Computed values

crystal & space group & case & method & remark & result \\
\hline
trigonal CsRb3K2As2 & No. 156 & - & r2SCAN+rVV10 & - & energy offset between the first and second valence bands 0.05 eV \\
BaSO4 & Pnma & - & r²SCAN & - & effective electron mass in the b direction 0.47 m_e; electron effective mass along the c axis 0.53 m_e; effective mass of electrons along the crystallographic a axis 0.53 m_e \\
monoclinic CsAgTc2O8 & No. 12 & - & r²SCAN & - & minimum Tc–O interatomic distance 1.71 Å; minimum Ag–O interatomic distance 2.40 Å; minimum Cs–O interatomic distance 3.00 Å \\
La2Fe2Al2C & C2/m & - & r²SCAN & - & density ρ 5.47 g/cc \\
monoclinic Gd2Hf2O7 & No. 12 & - & r²SCAN & - & number of electrons in occupied 2p states per O atom 4.9; mean energy of the filled oxygen 2p states measured from the valence band edge -1.65 eV \\
trigonal PbFeNpO6 & No. 163 & - & r2SCAN+U shifted to the HSE06 gap & - & refractive index perpendicular to the c axis at 589 nm 2.76; refractive index for 589 nm light polarised parallel to the c-axis 2.53 \\
rhombohedral Ta2VSe4S2 & No. 160 & - & r2SCAN+rVV10 & - & minimum V–S interatomic distance 2.42 Å; minimum Ta–Se interatomic distance 2.58 Å \\
tetragonal Ca5Ag3 & No. 140 & - & r²SCAN & - & visible light transmittance of a 10 nm film 53 %; hyperbolic bandwidth 0.00 eV; average interband ε₂ between 800 and 2500 nm 36 \\
tetragonal TbMn4Al8 & No. 139 & - & r²SCAN & - & shear modulus 82.8 GPa; modulus of elasticity 193 GPa; negative ratio of transverse to axial strain 0.17; density ρ 4.90 g/cc; B 96.0 GPa; universal anisotropy index A^U 0.11 \\
rhombohedral AgMnCl3 & No. 148 & - & r2SCAN+U & - & electron effective mass for density of states calculations 0.37 m_e; effective conduction band density of states (300 K) 5.6e+18 cm⁻³; energy of the next same-spin conduction band above the lowest conduction band 0.93 eV; m_h* 4.8 m_e; effective hole mass for density of states calculations 7.9 m_e; effective density of states in the valence band at 300 K 5.6e+20 cm⁻³ \\
Mg2SiS4 & I-42m & - & r²SCAN & - & hole effective mass in the ab plane 1.8 m_e; c-axis hole mass m_h,c 3.5 m_e \\
rhombohedral BSeF & No. 160 & - & r²SCAN & - & r2SCAN band gap without spin-orbit coupling 3.47 eV \\
monoclinic HfZrTiPd4As4 & No. 6 & - & r²SCAN & - & average Bader charge of Hf 1.79 e; average Bader charge of Zr 1.66 e; average Bader charge of Ti 1.45 e; average Bader charge of Pd -0.46 e; average Bader charge of As -0.77 e \\
orthorhombic Mg2RhIrSn4 & No. 38 & - & r²SCAN & - & density of states at the Fermi level 0.30 per eV per atom \\
rhombohedral Li3Sc3RhO8 & No. 166 & - & r²SCAN & - & effective mass of conduction electrons within the a–b plane 7.4 m_e; electron effective mass along the c axis 12 m_e \\
monoclinic TiV2S4 & No. 12 & - & r²SCAN & - & absolute value of eQV_zz/h at the vanadium nucleus 1.42 MHz; highest nuclear quadrupole resonance frequency of vanadium 0.279 MHz \\
tetragonal Sc2Mg2AgAu2Zn & No. 115 & - & r²SCAN & - & perceptual lightness L* 75; redness (a*) 4; b* coordinate in CIELAB colour space 14; CIELAB chroma 14 \\
trigonal (NH4)2TiF6 & No. 164 & - & r2SCAN+rVV10 & - & principal EFG component V_zz at the N site 0.42 ×10²¹ V/m²; η of the EFG at N 0.00; absolute value of eQV_zz/h at the nitrogen nucleus 0.208 MHz; highest nuclear quadrupole resonance frequency of nitrogen 0.156 MHz; principal EFG component V_zz at the Ti site 0.67 ×10²¹ V/m²; η of the EFG at Ti 0.00 \\
Ta2MoS6 & C2/m & - & r2SCAN+rVV10 & - & reflectivity (450 nm) 40 %; reflectivity (550 nm) 41 %; reflectivity (633 nm) 35 %; reflectivity (650 nm) 34 % \\
ScMgZr & P4/nmm & - & r²SCAN & - & resistivity × MFP, worst axis 57.6 ×10⁻¹⁶ Ω m² \\
rhombohedral SrCa3Zn8 & No. 160 & - & r²SCAN & - & λ_dip (reflectance) 540 nm; reflectance at the dip 69 % \\
triclinic C11H8Cl2N2OS & No. 2 & - & r2SCAN+rVV10 & - & absolute value of eQV_zz/h at the sulfur nucleus 28.1 MHz; highest nuclear quadrupole resonance frequency of sulfur 14.6 MHz \\
trigonal RbYCu2Sb2 & No. 164 & - & r2SCAN+rVV10 & - & density of states at the Fermi level with spin-orbit coupling 0.18 per eV per atom \\
Tb3Os & Pnma & - & r²SCAN & 4f levels left out & calculated bandgap energy 0.00 eV \\
Ca4MnO5 & I4/m & - & r2SCAN+U & - & calculated E_g (direct) 3.47 eV \\
monoclinic YSc2Mg8 & No. 12 & - & r²SCAN & - & Im ε_inter at ħω = 3 eV 8.3; Im ε_inter at ħω = 5 eV 3.6 \\
tetragonal Y5Ru4Pt & No. 123 & Ru-99 Moessbauer spectrometry & r²SCAN & - & ⟨δ⟩ relative to Ru metal -0.20 mm/s \\
triclinic C36H28N2NiO2 & No. 2 & - & r2SCAN+rVV10 & - & average Bader charge of N -1.27 e; average Bader charge of H 0.05 e; average Bader charge of Ni 1.04 e; average Bader charge of C 0.07 e; average Bader charge of O -1.17 e \\
rhombohedral Y3Ir8In & No. 160 & - & r²SCAN & - & principal EFG component V_zz at the In site -0.95 ×10²¹ V/m²; η of the EFG at In 0.00; absolute value of eQV_zz/h at the indium nucleus 17.8 MHz; highest nuclear quadrupole resonance frequency of indium 2.97 MHz \\
tetragonal YPdGa5 & No. 123 & - & r²SCAN & - & elastic tensor component C11 158 GPa; elastic tensor component C12 33.5 GPa; elastic tensor component C13 59.9 GPa; elastic tensor component C33 156 GPa; elastic tensor component C44 36.8 GPa; elastic tensor component C66 32.7 GPa \\
tetragonal InGaBi & No. 107 & - & r2SCAN+rVV10 & - & principal EFG component V_zz at the In site 0.52 ×10²¹ V/m²; η of the EFG at In 0.00; absolute value of eQV_zz/h at the indium nucleus 9.63 MHz; highest nuclear quadrupole resonance frequency of indium 1.60 MHz; principal EFG component V_zz at the Ga site -1.12 ×10²¹ V/m²; η of the EFG at Ga 0.00 \\
monoclinic CuCrP2S6 & No. 14 & - & r2SCAN+rVV10 & - & shear modulus 22.7 GPa; modulus of elasticity 56.8 GPa; negative ratio of transverse to axial strain 0.25; density ρ 3.12 g/cc; B 29.7 GPa; universal anisotropy index A^U 4.6 \\